We ran LDA on AgCd₂GaTe₄ (Pm) and found that its energy of formation is -0.12 eV per atom.